Computed values

According to r2SCAN, an O atom (bonded to 1 In and 3 Zn; 3.09 Å from the defect) at an O vacancy holding two H (charge 0; as two H on metals; the missing O was bonded to 1 Ga and 2 Zn; nearest metals Zn at 1.7 Å, Ga at 2.2 Å, Zn at 2.6 Å, Zn at 3.3 Å and Ga at 3.7 Å) in amorphous InGaZnO4 of low density (5.53 g/cm³) (remark: such values missed their lab check; a learned potential made the glass; includes a lasting rearrangement of the glass) has an electric quadrupole coupling constant C_Q of the O-17 nucleus of 2.09 MHz and an asymmetry parameter of the nuclear quadrupole interaction of 0.30.